First-principles data

[DFT (LDA)] In2Ga3P4Sb (Cm), +2.4% [010] uniaxial strain, lateral dimensions fixed: calculated bandgap = 0.48 eV
[r²SCAN+D3(BJ)] 1T-titanium diselenide, -1.5% [1-100] uniaxial strain: a-axis lattice constant = 3.501 Å, c = 6.051 Å, density = 5.273 g/cm³, ⟨dNN⟩ = 2.534 Å, shortest center-to-vertex distance in the Se coordination polyhedron = 2.534 Å, longest Se bond length in the first coordination shell = 2.546 Å; vs lab value: unstrained TiSe2 (CdI2 type, P-3m1): a = 3.535 Å; unstrained TiSe2 (hexagonal, P-3m1): density = 5.26 g/cm³